Si3N4 (silicon nitride), (0001)-oriented film, about 7 Å thick, with antimony in place of the outermost nitrogen by PBEsol -> ionization potential 5.07 eV
Ca3Hf3Al2C2 (P-4m2) by PBEsol -> DOS within ~0.4 eV of E_F 0.420 states/eV per atom
Cu2SnS3 (Cc), (010) surface, 17.5 Å film by r2SCAN -> E_vac − E_CBM 4.77 eV
FeCoB2(100) surface (Pmn21), 4.5-Å-thick slab by PBEsol -> magnetic moment per atom 0.35 Bohr magnetons per atom
L12 Pt3Mn(111) surface, 11.3-Å-thick slab by RPBE -> calculated bandgap 0.00 eV
TiO2-II (Pbcn), (010) surface, 8.2 Å film by PBEsol -> ionization potential 7.19 eV [experiment: TiO2 (anatase, I41/amd): ionisation energy 7.3 eV (valence band maximum relative to vacuum)]
NbMoAs2(010) surface (P21/m), 3.5-Å-thick slab by LDA -> work function Φ 4.98 eV
La2Mg5Cd3 (C222) by PBEsol -> average nearest-neighbor distance around Mg (CN = 5) 2.881 angstrom